Compound  Case  Functional  Remark  log10 of the relative uptake rate on W(110) versus Si3N4 at 150 °C  log10 of the relative uptake rate on W(110) versus Si3N4 at 250 °C  log10 of the relative uptake rate on W(110) versus Si3N4 at 350 °C
clean W(110) vs. a-Si3N4 bearing 4.3 NH2/nm² and 4.3 NH/nm²  initial uptake of bis(cyclopentadienyl)dihydridomolybdenum after the inhibitor (dimethylamino)trimethylsilane (100 Pa; a full layer wherever it stays), precursor pressure of 10 Pa  transition-state theory on optB88-vdW//r2SCAN+rVV10 (no better than guessing on published processes)  r2SCAN+rVV10 missed its lab check on sticking probabilities; first steps on ideal surfaces, not a film's selectivity; one patch of a glass that a learned potential made; the slab has a lower form; this approach missed its lab check on selectivity; uptake on W(110) is rough  9.1  7.4  6.3